First-principles data

substitutional indium on an tantalum site in a-Ta₇₅Si₂₅, averaged over the different sites | DFT-r2SCAN (remark: not checked against measurements; a learned potential made the glass; only 2 sites gave a value; sites were chosen for an easy hop of the host's atom) | vacancy binding energy, E_b, with a neighbouring Ta vacancy (positive if attractive): 0.32 eV